DFT results

r2SCAN+rVV10 gives a single Zn adatom on one-layer WSe2 a nearest Se neighbor distance at the minimum-energy binding site of 3.47 Å, an adatom height at the lowest-energy site, relative to the outermost atom of the clean surface of 2.91 Å, a net Bader charge at the lowest-energy adsorption site of 0.05 e and a Hirshfeld spin moment (absolute value) of the adsorbed atom at its global-minimum adsorption site of 0.00 Bohr magnetons.